[DFT-r2SCAN] GaTa5Ge2 (space group #140): Ge quadrupolar coupling constant C_Q (absolute value) = 43.0 MHz, highest Ge NQR frequency = 7.09 MHz
[r2SCAN+U+rVV10] Cs2MnBr2Cl4 (space group I4/mmm): Mn quadrupolar coupling constant C_Q (absolute value) = 6.87 MHz, highest Mn NQR frequency = 2.06 MHz, electric field gradient (EFG) V_zz at bromine nuclei = 44.4 ×10²¹ V/m², asymmetry parameter of the electric field gradient at Br = 0.00, Br quadrupolar coupling constant C_Q (absolute value) = 331 MHz, highest Br NQR frequency = 166 MHz
[DFT-r2SCAN] HfTaSi (space group I4/mmm): Ta quadrupolar coupling constant C_Q (absolute value) = 532 MHz, highest Ta NQR frequency = 108 MHz, electric field gradient (EFG) V_zz at silicon nuclei = -0.92 ×10²¹ V/m², asymmetry parameter of the electric field gradient at Si = 0.00
[DFT-r2SCAN] Ba2Ca2OSe2F2 (space group I4/mmm): Ca quadrupolar coupling constant C_Q (absolute value) = 7.24 MHz, highest Ca NQR frequency = 1.55 MHz, electric field gradient (EFG) V_zz at oxygen nuclei = 3.44 ×10²¹ V/m², asymmetry parameter of the electric field gradient at O = 0.00, O quadrupolar coupling constant C_Q (absolute value) = 2.13 MHz, highest O NQR frequency = 0.638 MHz